Calculated properties

We ran LDA on lead(II) hydride (P4₁2₁2, No. 92) and found that its average volume per atom is 15 Å³ per atom.